Computed values

| Compound | Space group | Case | expt. | Functional | Remark | Result |
|---|---|---|---|---|---|---|
| TiNb6Ga | Amm2 | Si substituting for Ga, 1 in 4 | - | N12 | doubtful: it includes the strain energy of another functional's geometry | substitution energy -0.6 eV |
| orthorhombic Ga8PAs7 | Fmm2 | As(Ga)^0 defect (site 2 of 4), supercell of 32 atoms | - | r²SCAN | - | mean outward NN displacement Δr around the defect 0.141 Å; largest displacement magnitude among host-lattice atoms 0.188 Å |
| rhombohedral La2SeF2Cl2 | R-3m | V(La)^0 defect, supercell of 28 atoms | - | r²SCAN+D3(BJ) | doubtful: the cell, or its vacuum, may be too small for this result | total magnetization of the cell 1 μB; maximum spin magnetic moment on a single atom 0.673 μB |
| monoclinic SnSi6 | Cm | V(Sn)^0 defect (site 1 of 2), supercell of 42 atoms | - | BLYP | doubtful | total magnetization of the cell 0.375 μB; maximum spin magnetic moment on a single atom 0.028 μB |
| cubic HfPdCuIn | F-43m | - | - | GGA-PBEsol | - | density of states within about 0.4 eV of the Fermi energy 0.390 states/eV per atom |
| tetragonal LaCu2P2(100) surface | I4/mmm | 5.8 Å thick layer | - | PET-MAD-S 1.6 (machine-learned potential) | - | γ_surf 1.4 J/m² |
| K2PuCl6 | C2/m | (110) surface, 11.7 Å film | - | BEEF-vdW | doubtful: it includes the strain energy of another functional's geometry | γ_surf 0.1 J/m² |
| B2 NiAl | Pm-3m | Be substituting for Ni, 1 in 16 | - | r²SCAN | - | density of states within about 0.4 eV of the Fermi energy 0.389 states/eV per atom |
| Hf2TiTe6 | - | V(Hf)^0 defect in a sheet, supercell of 27 atoms | - | BLYP | doubtful | density of states within about 0.4 eV of the Fermi energy 0.471 states/eV per atom |
| monoclinic CoAgCu(100) surface | C2/m | 11.9 Å thick layer | - | GGA-PBEsol | - | γ_surf 1.8 J/m² |
| monoclinic CsVCl6(010) surface | C2/m | 17.2 Å thick layer | - | HSE | - | ⟨d_NN⟩ 2.414 Å; film thickness (nucleus to nucleus) 17.97 Å; shortest interatomic distance 2.203 Å |
| monoclinic Cd2OS(010) surface | Cm | 3.9 Å thick layer | - | HSE | - | ⟨d_NN⟩ 2.175 Å; film thickness (nucleus to nucleus) 3.585 Å; shortest interatomic distance 2.072 Å |
| monoclinic TiMoTaC3(010) surface | C2/m | 9.3 Å thick layer | - | MS-PBEl | - | density of states within about 0.2 eV of the Fermi energy 0.457 states/eV per atom |
| Hf4InGa | P4/mcc | neutral Hf vacancy, 24-atom cell | - | r²SCAN | - | density of states within about 0.4 eV of the Fermi energy 0.822 states/eV per atom |
| rhombohedral Y5Zr3N8 | R-3m | V(N)^0 defect (next to 4 Y and 2 Zr), supercell of 32 atoms | - | r²SCAN+D3(BJ)-ATM | - | density of states within about 0.4 eV of the Fermi energy 0.233 states/eV per atom |
| tetragonal Sc3PdGa2(101) surface | P4/mmm | 6.3 Å thick layer | - | HISS | - | electron work function 4.0 eV |
| Mo5Ir4Rh | P4/mmm | (110) surface, 5.8 Å film | - | GGA-PBEsol | - | electron work function 4.7 eV |
| tetragonal BaSe2S(100) surface | P-42_1m | 14.1 Å thick layer | - | r²SCAN | - | calculated bandgap energy 1.3 eV |
| tetragonal LaHf2Ir2 | I4/mmm | - | - | r²SCAN | - | density of states within about 0.2 eV of the Fermi energy 0.837 states/eV per atom |
| monoclinic Hf8C4N3 | C2/m | V(Hf)^0 defect (next to 2 C and 3 N), supercell of 30 atoms | - | r²SCAN | - | density of states within about 0.4 eV of the Fermi energy 0.210 states/eV per atom |
| Zr6CN3 | C2 | - | - | HSE | - | formation enthalpy -1.4 eV/atom |
| monoclinic Ge10SiC | Cm | V(Ge)^0 defect (site 2 of 10), supercell of 36 atoms | - | r²SCAN | doubtful: the average over energy may be far from the value at the Fermi level itself, and can even change the other way | density of states within about 0.4 eV of the Fermi energy 0.150 states/eV per atom |
| monoclinic Cr3Rh7(100) surface | C2/m | 13.2 Å thick layer | - | r²SCAN | not the ground state; doubtful | electron work function 4.3 eV |
| orthorhombic Zr3AuC(110) surface | Cmcm | 12.9 Å thick layer | - | vdW-DF3-opt2 | doubtful: it includes the strain energy of another functional's geometry | γ_surf 2.2 J/m² |
| rhombohedral MnS2 (manganese disulfide) | R-3m | - | MnS2 (pyrite, Pa-3): ordered moment 5 μB (for Mn) | HSE | - | maximum spin magnetic moment on a single atom 3.368 μB |
| cubic ZrTiMoCu | F-43m | - | - | r²SCAN | - | length of lattice vector a 6.404 Å |
| orthorhombic PtNi2 | Cmcm | - | - | r²SCAN+rVV10 | doubtful: it includes the strain energy of another functional's geometry | formation enthalpy -0.1 eV/atom |
| SrMg2Ag | - | (001)-oriented slab, t ≈ 13 Å, outermost Mg atoms replaced with Cd | - | GGA-PBEsol | - | electron work function 3.6 eV |
| tetragonal La2Zn2AsSbO2 | P4mm | - | - | HSE | doubtful: it includes the strain energy of another functional's geometry | formation enthalpy -1.9 eV/atom |
| orthorhombic SnSi5C3Ge3 | Pmm2 | - | - | r²SCAN | - | length of lattice vector a 3.555 Å; lattice parameter b 3.560 Å; lattice constant c 15.39 Å |
| cubic Cs2SeCl6 (cesium hexachloroselenate) | Fm-3m | Se(i)^0 defect, supercell of 36 atoms | - | DD-r²SCANH | - | maximum spin magnetic moment on a single atom 0.309 μB |
| trigonal PtCu2(10-10) surface | P-3m1 | 6.9 Å thick layer | - | r²SCAN | - | electron work function 5.0 eV |